Simulation summary

## InSiY4 (#11)
r²SCAN results
magnetic moment per atom: 0.13 Bohr magnetons per atom

## ScMg4Zr2 (I4/mmm)
r²SCAN results
magnetic moment per atom: 0.08 Bohr magnetons per atom

## CrMoNbO6 (#15)
r2SCAN+U results
magnetic moment per atom: 0.56 Bohr magnetons per atom

## CuEuO7P2 (#2)
r2SCAN+U results
magnetic moment per atom: 0.55 Bohr magnetons per atom

## MnRhGeO6 (P42nm)
r2SCAN+U results
magnetic moment per atom: 0.22 Bohr magnetons per atom

## Cl6CrRbSb (#5)
r2SCAN+U+rVV10 results
magnetic moment per atom: 0.00 Bohr magnetons per atom

## Cu2Na2O6Te (#12)
r2SCAN+U results
magnetic moment per atom: 0.00 Bohr magnetons per atom

## Sc7Sn (Fm-3m)
r²SCAN results
magnetic moment per atom: 0.00 Bohr magnetons per atom